Computed values

KAg3HfSe4 [P-43m] / GAM / ΔH_f: -0.58 eV per atom
Mg4Sc4CoNi [Cmmm] / MACE-MPA-0 (machine-learned potential) / ΔH_f: -0.21 eV per atom
Al3Ga [Pm-3m] / DFT (PBEsol) / ΔH_f: 0.01 eV per atom
VZrPtS6 [P3m1] / DFT (LDA) (remark: doubtful: it includes the strain energy of another functional's geometry) / ΔH_f: -0.98 eV per atom
NbWMoC3 [Amm2] / hybrid DFT (HSE06) / ΔH_f: -0.18 eV per atom
BaAgAuTe2 [Cmme] / r²SCAN+SOC / ΔH_f: -0.82 eV per atom
WIn2AsO8 [Cmmm] / DFT (r2SCAN) / ΔH_f: -1.77 eV per atom
LiZnAs [P4/nmm] / DFT (LDA) / ΔH_f: -0.46 eV per atom
AuCuGa2Te2Se2 [C2] / hybrid DFT (HSE06) / ΔH_f: -0.42 eV per atom
Sr2Cu2Ga [Immm] / DFT (PBEsol) / ΔH_f: -0.18 eV per atom
Ca2Ag3Ga [Cm] / DFT (r2SCAN) / ΔH_f: -0.35 eV per atom
GaSbTa2O8 [P2] / DFT (PBEsol) / ΔH_f: -2.31 eV per atom
CdAlCl4 [P-1] / optB88-vdW (remark: doubtful: it includes the strain energy of another functional's geometry) / ΔH_f: -1.54 eV per atom
Hg4Si3GeSe4 [Cm] / DFT (PBEsol) / ΔH_f: -0.03 eV per atom
KAg2Cl3 [Immm] / DFT (PBEsol) / ΔH_f: -0.94 eV per atom
HfMoS3Te [P3m1] / optB86b-vdW (remark: doubtful: it includes the strain energy of another functional's geometry) / ΔH_f: -1.06 eV per atom
NaLuAs2O7 [C2] / r²SCAN+D3(BJ) (remark: doubtful: it includes the strain energy of another functional's geometry) / ΔH_f: -2.17 eV per atom
Ba3Cd2Sb4 [C2/m] / DFT (PBEsol) / ΔH_f: -0.80 eV per atom
CsAgTe [P4/nmm] / DFT (PBEsol) / ΔH_f: -0.60 eV per atom
MgHfAu2Si2 [P-6m2] / r²SCAN-L (remark: doubtful: it includes the strain energy of another functional's geometry) / ΔH_f: -0.37 eV per atom
Mg5STe4 [I-4m2] / DFT (r2SCAN) / ΔH_f: -1.15 eV per atom
Mg2LaHgP3 [P6_3/mmc] / DFT (r2SCAN) / ΔH_f: -0.88 eV per atom
KNaAsH [P3m1] / MACE-MPA-0 (machine-learned potential) / ΔH_f: -0.37 eV per atom
Ta5Ru [Cmmm] / hybrid DFT (HSE06) / ΔH_f: -0.25 eV per atom